Calculated properties

formula; symmetry; functional; remark; energy of mixing ΔE_mix (reference states: La3NOS2 and La3NOSe2, both in space group C2/m) [meV/atom]
La3NOSeS; Cm, No. 8; hybrid DFT (HSE06); doubtful: it includes the strain energy of another functional's geometry; 5.044